Computed values

Formula  Symmetry  Case  Theory  Remark  Result
CeCo4B4-type Rh$_{4}$YB$_{4}$  -  crystal structure from r2SCAN  DFT-HSE06  -  average carrier speed at the Fermi level 4.51 ×10⁵ m/s
amorphous In-Ga-Zn oxide (In:Ga:Zn = 4:2:3)  -  O atom (bonded to 2 In and 2 Zn; 2.74 Å from the defect) at interstitial H (charge -1; as a hydroxyl; nearest metals In at 2.3 Å, In at 2.5 Å, Zn at 2.5 Å, In at 2.6 Å and In at 2.8 Å)  DFT-r2SCAN  such values missed their lab check; a learned potential made the glass; metals trap two of the electrons, and in HSE06 such forms are almost never as stable as charge +1; the sign means little, as η is near 1  C_Q(¹⁷O) -2.96 MHz; asymmetry η$_{Q}$ of the quadrupole coupling tensor 0.94
aqueous cleavage of the Si-Si bond of SiH2(OH)-SiH2PH2 (a cluster model of phosphorus-doped silicon) by F⁻  -  associative pathway, 3 additional explicit waters, etchant concentration 1 mol/L  ωB97M-V/C-PCM//B3LYP-D4  this method missed its lab check  Gibbs free energy of association of the separated reactants into the reactant complex at 25 °C 21.3 kJ/mol; ΔG$_{TS1}$ relative to the sum of the isolated reactants (Si–F bond making, T = 25 °C) 47.0 kJ/mol; relative free energy ΔG of the adduct IM1 at 25 °C (separated reactants taken as zero) 27.0 kJ/mol; ΔG(separated reactants → TS2) for Si–Si bond cleavage at 25 °C 39.0 kJ/mol; second-intermediate free energy referenced to the free reactants (bond broken, entering group bonded to the centre, 25 °C) 33.4 kJ/mol; ΔG(TS3, H transfer) vs. separated reactants at 25 °C 33.1 kJ/mol
overall ALD reaction RuO$_{4}$(g) + 4 CH$_{3}$OH(g) → Ru(s) + 4 HCHO(g) + 4 H$_{2}$O(g)  -  -  RPBE//rev-vdW-DF2  this method missed its lab check, putting depositions too far uphill  ZPE-uncorrected reaction energy (electronic energies only) -1.66 eV; Gibbs free energy of reaction at 200 °C and 1 bar partial pressure of each gas -4.12 eV; Gibbs free energy of reaction at 300 °C and 1 bar partial pressure of each gas -4.56 eV; Gibbs free energy of reaction at 400 °C and 1 bar partial pressure of each gas -5.00 eV
zinc-blende gallium phosphide  -  tungsten at the gallium position, most stable configuration of each charge state  DFT-HSE06  not checked against measurements  change in defect formation energy at -1.5% volumetric strain under hydrostatic deformation, charge state +1, Fermi level at the VBM 38 meV; change in defect formation energy at +1.5% volumetric strain under hydrostatic deformation, charge state +1, Fermi level at the VBM -35 meV; formation energy relative to the unstrained crystal at -2% biaxial strain in the (001) plane, most stable orientation, defect charge +1, Fermi energy at the valence band edge 128 meV; formation energy relative to the unstrained crystal at +2% biaxial strain in the (001) plane, most stable orientation, defect charge +1, Fermi energy at the valence band edge 76 meV; change in defect formation energy at -1% strain under uniaxial stress along [110] for charge state +1, most favorable orientation, Fermi level at the VBM 72 meV; change in defect formation energy at +1% strain under uniaxial stress along [110] for charge state +1, most favorable orientation, Fermi level at the VBM 19 meV
rutile SnO2  P42/mnm  vacancy of O, charge +1, spin 1/2, about C2v symmetry  DD-PBE0 on HSE06 geometries  -  summed spin population Σρ(O) 0.48 electrons; summed spin population Σρ(Sn) 0.52 electrons
reaction Rh(acac)(CO)2* + O* → Rh(acac)(CO)* + CO2* on Rh(211)  -  acac: acetylacetonate  optB88-vdW//rev-vdW-DF2  the same calculation in rev-vdW-DF2 missed its lab check; the path may rise further; only an estimate, as no saddle converged  activation barrier with respect to the separately adsorbed reactants 2.03 eV
cobalt  P6$_{3}$/mmc  freestanding [10-10]-oriented nanowire, 0.56 nm in diameter,, 10 atoms/cell  RPBE on rescaled PBEsol geometries  a lower magnetic state may have been missed  largest atomic moment, m$_{max}$ 1.94 Bohr magnetons; minimum atomic magnetic moment m$_{min}$ (negative when opposite to the largest moment) 1.79 Bohr magnetons; Σμ_i over all atoms in the 10-atom cell 18.54 Bohr magnetons
gaseous RhH(chd)  -  name: (1,3-cyclohexadiene)hydridorhodium  ωB97X-D3(BJ)  -  Hirshfeld charge on Rh 0.22 e; Hirshfeld partial charge on the terminal hydrogen bound to the central rhodium -0.17 e; Hirshfeld charge on the 1,3-cyclohexadiene ligand -0.05 e
O-covered Mo(110) (0.50 ML, threefold sites, 2×1)  -  surface Mo atom (bonded to 2 O and 10 Mo, and to O of the adsorbate; 1.1 Å below the adsorbate-free surface's top heavy atom; one of 2 alike) beside intact adsorbed MoO2Cl2, 0.89 nm⁻² coverage  PBEsol ΔSCF on r2SCAN+rVV10 geometries  its lab check passed, but had no case like this; partly dissociated, with a bond stretched by over 18%  Mo 3d5/2 core-level binding energy (CLBE, Fermi-level reference, aligned to one measured peak) 228.33 eV; binding energy offset of the molybdenum 3d5/2 photoemission peak from the substrate's own peak 0.43 eV
gaseous RhF2(NH2)⁺  -  cation of: amidodifluororhodium  ωB97M-V//ωB97X-D3(BJ)  a ground state's spin is unsure  ground-state spin multiplicity (2S + 1) 4
amorphous Ga-Zn oxide (Ga:Zn = 5:1)  -  O atom (bonded to 3 Ga at 1.84 to 1.93 Å) (the higher in coupling of 2 such), defect-free, quenched sample 2  HSE06 on r2SCAN geometries  such values missed their lab check; a learned potential made the glass  C_Q(¹⁷O) 5.83 MHz
gaseous TaCl5(AsH3)  -  name: (arsine)pentachlorotantalum  PBE0-D3(BJ)//ωB97X-D3(BJ)  not checked against measurements; DFT may falsely share the charge between the ion's pieces  ionization energy (adiabatic, cation in loosely held pieces) 9.16 eV
free-standing α-Al$_{2}$O$_{3}$(01-12) thin film (corundum, R-3c, 8 cation layers)  -  Miller indices referred to a 4.8 × 4.8 × 13.0 Å cell, 1 H$_{2}$O adsorbed per 24 Å² surface cell on each side  one-shot HSE06 on r2SCAN+rVV10 orbitals and geometries  not checked against measurements; sensitive to the arrangement of H; the k-mesh can miss a band edge  ionization energy averaged over both surfaces 7.44 eV; electron affinity χ (two-surface average) 1.17 eV; theoretical E$_{g}$ (counting any surface states) 6.27 eV
an isolated pair of neutral Ge and In atoms  -  lowest electronic state found, relative to the separate atoms  scalar-relativistic r2SCAN  not checked against measurements  interaction energy at a separation of 1.4 Å 27.89 eV; interaction energy at a separation of 1.5 Å 17.77 eV; interaction energy at a separation of 1.6 Å 11.12 eV; interaction energy at a separation of 1.8 Å 3.716 eV; interaction energy at a separation of 2 Å 0.413 eV; interaction energy at a separation of 2.2 Å -1.416 eV
β-phase Si$_{3}$N$_{4}$ (0001) surface with areal densities of 6.0 NH$_{2}$/nm² and 6.0 NH/nm²  -  band of the antisymmetric Si-N stretch of NH bonded to two Si (one mode per cell) at the reacting site after the step N-H* + SiH2I2 → N-SiH2I* + HI, 1.5 nm² supercell  r2SCAN+rVV10  not checked against measurements; the product may have lower forms  out-of-plane IR intensity per cell 100 km/mol
OH-terminated amorphous TiO$_{2}$ (4.1 OH nm⁻²)  -  tricarbonyl(trimethylenemethane)ruthenium adsorbed on a full inhibitor layer of acetic acid (bound by AcOH + OH* → C2H3O2* + H2O; 4.1 per nm²), 1.46 nm² surface unit cell  transition-state theory on r2SCAN+rVV10  not checked against measurements; one patch of a glass that a learned potential made; with estimated vibrations  Arrhenius E$_{a}$ for molecular desorption at 250 °C 0.68 eV; log10(ν$_{des}$ / s⁻¹) for desorption of the intact molecule at 250 °C 17.6; log10[k$_{des}$,mol (s⁻¹)] at 150 °C 9.5; log10[k$_{des}$,mol (s⁻¹)] at 250 °C 11.0; log10[k$_{des}$,mol (s⁻¹)] at 350 °C 12.1
CHNH(ads) → HCN(ads) + H(ads) on Al-terminated θ-phase CuAl$_{2}$(001)  -  -  harmonic transition-state theory on r2SCAN+rVV10//rev-vdW-DF2  the same calculation in rev-vdW-DF2 missed its lab check on barriers  log10 of the forward rate coefficient in s⁻¹ at 200 °C -4.8; log10 of the forward rate coefficient in s⁻¹ at 300 °C -1.7; log10 of the forward rate coefficient in s⁻¹ at 400 °C 0.6
regular C-C bond with added 2 H near the interface of SiO2 on the polar faces of 4H-SiC (model 4)  -  Si-face (0001) 4H-SiC under study at interface 1 with SiO$_{2}$, defect depth 1.1 Å in the 4H-SiC  DFT-HSE06  one site in one model; the passivant doesn't stay bonded at the defect; the defect moves or rebonds away from this site  net magnetic moment (spin only) in charge state +4 0.00 Bohr magnetons
polar orthorhombic (space group No. 29, Pca2_1) ZrO$_{2}$ containing Mo on 6.25% of cation sites and compensating cation-site vacancies on 3.12% of cation sites  -  fully relaxed Zr$_{29}$Mo$_{2}$O$_{64}$ supercell, one special quasi-random structure  DFT-HSE06  not checked against measurements  mean optical dielectric constant 4.74
clean (111) surface of copper  -  reaction [C4H9S]* + CoCp2 → C5H5* + [C4H9S]Co(C5H5) (CoCp2 = bis(cyclopentadienyl)cobalt) at a full inhibitor layer of butanethiol (bound by BuSH → C4H9S* + ½ H2; 6.1 per nm²), less one molecule per cell,, at a gas pressure of 10 Pa, in a 1.48 nm² simulation cell  transition-state theory on optB88-vdW//r2SCAN+rVV10  not checked against measurements; a lower path may exist; an inhibitor lifts off the surface, over an unknown barrier; an unconfirmed saddle; with estimated vibrations  base-10 logarithm of the unimolecular rate constant from the adsorbed state in s⁻¹ at 250 °C -13.8
CoSi2  Fm-3m  free-standing 1.84 nm thick (111) film, 18 atomic layers, both faces Si-terminated and cut 0.77 Å above the next Co layer  PBEsol on rescaled r2SCAN geometries  -  N(E$_{F}$) 0.520 states/(eV atom)
breakdown of AlH(CH$_{3}$)$_{2}$ already adsorbed on Al/Ir-terminated IrAl(110) into AlH(CH$_{3}$)* and CH$_{3}$*  -  -  harmonic transition-state theory on optB88-vdW//rev-vdW-DF2  the same calculation in rev-vdW-DF2 missed its lab check on barriers; a bond is so stretched that an adsorbate may be little more than its pieces; it probably has a faster way to split  log10 of the forward rate coefficient in s⁻¹ at 200 °C 7.4; log10 of the forward rate coefficient in s⁻¹ at 300 °C 8.1; log10 of the forward rate coefficient in s⁻¹ at 400 °C 8.7; log10 of the reverse reaction rate per site in s⁻¹ at unit coverages and 300 °C 5.7
gaseous IrF3(OH)  -  name: trifluoro(hydroxo)iridium  binary-encounter-Bethe (BEB) theory on Hartree-Fock orbitals with an ωB97M-V threshold  not checked against measurements; its ionization threshold is unsure; Hartree-Fock's electronic state may differ from DFT's  electron collisional ionisation rate coefficient in a Maxwellian plasma with kT_e = 2 eV 2.7e-17 m³/s; electron collisional ionisation rate coefficient in a Maxwellian plasma with kT_e = 3 eV 3.8e-16 m³/s; electron collisional ionisation rate coefficient in a Maxwellian plasma with kT_e = 5 eV 4.1e-15 m³/s; electron collisional ionisation rate coefficient in a Maxwellian plasma with kT_e = 10 eV 3.3e-14 m³/s